First-principles data

compound, case, method, remark, theoretical strain-induced band-gap shift (dopant lattice strain only) [eV]
GaAs (F-43m) with a substitutional magnesium concentration of 1.4×10²¹ cm⁻³ (6.25% of the gallium sublattice), "periodic array of neutral dopants, at the undoped r2SCAN lattice", DFT-r2SCAN, not checked against measurements, -0.075
"Ge:Bi (Fd-3m, [Bi] = 6.8×10²⁰ cm⁻³, 1.56% of Ge sites)", "periodic array of neutral dopants, at the undoped r2SCAN lattice", DFT-r2SCAN, "not checked against measurements; rough, as the carriers share unlike valleys", -0.054
Ge (Fd-3m) with Te on 0.781% of the Ge sites (3.4×10²⁰ cm⁻³), "periodic array of neutral dopants, at the undoped r2SCAN lattice", DFT-r2SCAN, not checked against measurements, -0.029
"Ge:In (Fd-3m, [In] = 3.4×10²⁰ cm⁻³, 0.781% of Ge sites)", "periodic array of neutral dopants, at the undoped r2SCAN lattice", DFT-r2SCAN, not checked against measurements, -0.013
"Si:Ge (Fd-3m, [Ge] = 7.7×10²⁰ cm⁻³, 1.56% of Si sites)", "periodic array of neutral dopants, at the undoped r2SCAN lattice", DFT-r2SCAN, not checked against measurements, 0.003
Ge (Fd-3m) with B on 0.463% of the Ge sites (2.0×10²⁰ cm⁻³), "periodic array of neutral dopants, at the undoped r2SCAN lattice", DFT-r2SCAN, not checked against measurements, 0.015